Simulation summary

| compound | case | method | remark | ω_min of the optical phonons at Γ (24-atom cell, nonanalytic term excluded) [cm⁻¹] | maximum optical phonon frequency at Γ (24-atom cell, LO–TO splitting neglected) [cm⁻¹] |
|---|---|---|---|---|---|
| rutile TiO2 with 2 Ce for Ti in 8 formula units | one quasi-random cell, stress-free, space group P1 | DFT-PBEsol | not checked against measurements; the rutile cell is partly reconstructed | 49 | 771 |
| rutile-type TiO2 with 1 Zr substituted for Ti per 8 formula units | (110) layer biaxially strained by 0%, C2/m space group | DFT-PBEsol | not checked against measurements; for one orientation of the dopants | 36 | 800 |